Computed values

a learned potential, on a structure that the potential relaxed and DFT didn't run on MgBaO2 (space group I-42d) finished: volume of the MLFF-optimized structure without DFT optimization = 15.96 Å³/atom, E_f (MLIP energy and geometry, not DFT-relaxed) = -2.836 eV atom⁻¹, machine-learned force field energy above the hull of competing phases (MLFF-optimised geometry, not optimised by DFT) = 163 meV atom⁻¹
a learned potential, on a structure that the potential relaxed and DFT didn't run on K2CoP (space group P-6m2) finished: volume of the MLFF-optimized structure without DFT optimization = 29.49 Å³/atom, E_f (MLIP energy and geometry, not DFT-relaxed) = -0.147 eV atom⁻¹, machine-learned force field energy above the hull of competing phases (MLFF-optimised geometry, not optimised by DFT) = 220 meV atom⁻¹
a learned potential, on a structure that the potential relaxed and DFT didn't run on LiTlGe (space group Pnma) finished: volume of the MLFF-optimized structure without DFT optimization = 21.77 Å³/atom, E_f (MLIP energy and geometry, not DFT-relaxed) = 0.011 eV atom⁻¹, machine-learned force field energy above the hull of competing phases (MLFF-optimised geometry, not optimised by DFT) = 209 meV atom⁻¹
a learned potential, on a structure that the potential relaxed and DFT didn't run on ZnPdIrY (space group P6_3mc) finished: volume of the MLFF-optimized structure without DFT optimization = 17.96 Å³/atom, E_f (MLIP energy and geometry, not DFT-relaxed) = -0.640 eV atom⁻¹, machine-learned force field energy above the hull of competing phases (MLFF-optimised geometry, not optimised by DFT) = 142 meV atom⁻¹
a learned potential, on a structure that the potential relaxed and DFT didn't run on NbTiMnN2 (space group P4/nmm) finished: volume of the MLFF-optimized structure without DFT optimization = 10.47 Å³/atom, E_f (MLIP energy and geometry, not DFT-relaxed) = -1.145 eV atom⁻¹, machine-learned force field energy above the hull of competing phases (MLFF-optimised geometry, not optimised by DFT) = 83 meV atom⁻¹
a learned potential, on a structure that the potential relaxed and DFT didn't run on CsCeBCO6 (space group Cc) finished: volume of the MLFF-optimized structure without DFT optimization = 14.11 Å³/atom, E_f (MLIP energy and geometry, not DFT-relaxed) = -2.602 eV atom⁻¹, machine-learned force field energy above the hull of competing phases (MLFF-optimised geometry, not optimised by DFT) = 51 meV atom⁻¹
a learned potential, on a structure that the potential relaxed and DFT didn't run on AlTa (space group I4_1/amd) finished: volume of the MLFF-optimized structure without DFT optimization = 16.61 Å³/atom, E_f (MLIP energy and geometry, not DFT-relaxed) = -0.218 eV atom⁻¹, machine-learned force field energy above the hull of competing phases (MLFF-optimised geometry, not optimised by DFT) = 84 meV atom⁻¹ [experiment: AlTa (phase not stated): formation enthalpy -19.2 kcal/mol (298 K)]
a learned potential, on a structure that the potential relaxed and DFT didn't run on Sr2B (space group P4/mmm) finished: volume of the MLFF-optimized structure without DFT optimization = 38.25 Å³/atom, E_f (MLIP energy and geometry, not DFT-relaxed) = 0.296 eV atom⁻¹, machine-learned force field energy above the hull of competing phases (MLFF-optimised geometry, not optimised by DFT) = 488 meV atom⁻¹
a learned potential, on a structure that the potential relaxed and DFT didn't run on RhZnAs (space group Pnma) finished: volume of the MLFF-optimized structure without DFT optimization = 15.35 Å³/atom, E_f (MLIP energy and geometry, not DFT-relaxed) = -0.329 eV atom⁻¹, machine-learned force field energy above the hull of competing phases (MLFF-optimised geometry, not optimised by DFT) = 177 meV atom⁻¹
a learned potential, on a structure that the potential relaxed and DFT didn't run on Ta3SrH5 (space group P4/nmm) finished: volume of the MLFF-optimized structure without DFT optimization = 11.15 Å³/atom, E_f (MLIP energy and geometry, not DFT-relaxed) = -0.227 eV atom⁻¹, machine-learned force field energy above the hull of competing phases (MLFF-optimised geometry, not optimised by DFT) = 122 meV atom⁻¹
a learned potential, on a structure that the potential relaxed and DFT didn't run on Be5FeSc2B2 (space group P4/mbm) finished: volume of the MLFF-optimized structure without DFT optimization = 10.77 Å³/atom, E_f (MLIP energy and geometry, not DFT-relaxed) = -0.057 eV atom⁻¹, machine-learned force field energy above the hull of competing phases (MLFF-optimised geometry, not optimised by DFT) = 350 meV atom⁻¹
a learned potential, on a structure that the potential relaxed and DFT didn't run on AlCuCs4Te4 (space group I222) finished: volume of the MLFF-optimized structure without DFT optimization = 40.65 Å³/atom, E_f (MLIP energy and geometry, not DFT-relaxed) = -1.031 eV atom⁻¹, machine-learned force field energy above the hull of competing phases (MLFF-optimised geometry, not optimised by DFT) = 10 meV atom⁻¹